{"formula": "YPdCu2", "sg": "Fm-3m", "xc": "SCAN+rVV10", "remark": "doubtful: the cell and its end members may not have kept one structure", "PdCu–YCu mixing energy (Pm-3m endmembers as reference) [meV per atom]": -120.2}